Q: What does r²SCAN ΔSCF on r²SCAN+rVV10 geometries give for a surface Al atom (bonded to 3 O, and to N of the adsorbate; 0.4 Å above the adsorbate-free surface's top heavy atom; one of 2 alike) beside the adsorbed product of the step Hf(NEtMe)4 → Hf(NEtMe)3* + NEtMe* on clean (0001) face of Al2O3 in the alpha phase (coverage 0.73 × 10¹⁴ cm⁻²) (remark: its lab check passed, but had no case like this; the product may have lower forms)?
A: The Al 2p3/2 chemical shift referenced to the substrate's own Al 2p3/2 line is -0.57 eV, the Al 2p3/2 initial-state shift vs. the substrate line is -0.69 eV and the relaxation contribution to the Al 2p3/2 chemical shift with respect to the substrate peak is 0.12 eV.